Simulation summary

## 3-atom Pd cluster on the clean buckled-dimer Si(100)-p(2×2) surface, without surface reaction
PBEsol results
remark: the same calculation in r2SCAN+rVV10 missed its lab check; may include a change of the surface itself; an atom lies within the surface; rests on an intact structure that is metastable against reacting with the surface; the flat form isn't level
energy of the heaped or upright form relative to the flat-lying form: 0.31 eV